First-principles data

| Formula | Space group | System | Theory | Remark | Result |
|---|---|---|---|---|---|
| ordered PbZr0.5Ti0.5O3 | P4/mmm | - | QSGW | - | theoretical Eg (direct) 3.264 eV; optical transition energy (median) 7.533 eV |
| Zn2RaP2 | P-3m1 | - | r2SCAN meta-GGA | - | harmonic average of the effective mass of holes over crystal directions 0.234 m_e |
| C4H4N8 | P21/c | P = 4 GPa | HSE06+D3(BJ) | - | average electron effective mass 1.30 m_e |
| ordered NaPt2Se0.5S2.5 | Cm | - | PET-OMat-S (machine-learned potential) | - | bulk modulus 34 GPa |
| C2Si3 | Imma | P = 3 GPa | PET-MAD-S 1.6 (machine-learned potential) | - | atomic volume 12 Å³/atom |
| ordered K1.5Rb1.5H2Cl | C2 | - | DFT (PBEsol) | - | bulk modulus 14 GPa |
| TiHf2S4Se2 | Cm | - | HSE06+D3 | - | shortest center-to-vertex distance in the Ti coordination polyhedron 2.430 Å; maximum distance from Ti to its first-shell neighbors 2.532 Å |
| PtSnHfSe6 | R3 | - | rev-vdW-DF2 | - | theoretical energy band gap 0.5 eV |
| MnMgSe2 | P-4m2 | biaxial ε∥ = -1%, (001) plane | DFT (PBEsol) | - | ⟨σ∥⟩ (tension positive) -0.435 GPa |
| PtPdLaGe2 | C2 | - | HSE06 hybrid DFT | doubtful: it includes the strain energy of another functional's geometry | E_f -1.0 eV per atom |
| La2Mg2Sb2N | I4/mmm | - | MACE-MPA-0 (machine-learned potential) | - | atomic volume 25 Å³/atom |
| Nb4W5 | P-3m1 | - | WC | - | atomic volume 16 Å³/atom |